Computed values

WC predicts that Y₂ZnAl in Amm2, #38 has a DOS within ~0.2 eV of EF of 1.096 states/eV per atom and a mean Fermi velocity ⟨vF⟩ of 2.430 10⁵ m/s.
LAK gives Y₂InP in R3̄m, #166 a DOS within ~0.2 eV of EF of 0.417 states/eV per atom and a mean Fermi velocity ⟨vF⟩ of 5.841 10⁵ m/s.
DFT (PBEsol) predicts that NbRuSi in P6̄m2, #187 has a DOS within ~0.2 eV of EF of 0.519 states/eV per atom and a mean Fermi velocity ⟨vF⟩ of 5.425 10⁵ m/s.
r2SCAN meta-GGA gives GdIr2Ga2 in I4/mmm (+2% uniaxial strain along [001]) a DOS within ~0.2 eV of EF of 0.471 states/eV per atom, a spin polarization P close to the Fermi level of -10.10 %, a maximum site-projected spin moment of 7.157 μ_B, an elastic strain energy of 3.329 meV atom⁻¹ and a σ (uniaxial, tension positive) of 2.827 GPa.
TM gives Ag₃Te in Pm3̄m, #221 a DOS within ~0.2 eV of EF of 0.220 states/eV per atom and a mean Fermi velocity ⟨vF⟩ of 10.32 10⁵ m/s.
HSE06 hybrid DFT predicts that SnSi7 in P3m1 (-2.4% uniaxial strain along [1-100], other dimensions held) has a DOS within ~0.2 eV of EF of 0.038 states/eV per atom.
AM05 predicts that Sn3Ge2Si3 in P3m1 has a DOS within ~0.2 eV of EF of 0.177 states/eV per atom.
r2SCAN-L gives CaAg2In in Fm-3m a DOS within ~0.2 eV of EF of 0.439 states/eV per atom and a mean Fermi velocity ⟨vF⟩ of 8.007 10⁵ m/s.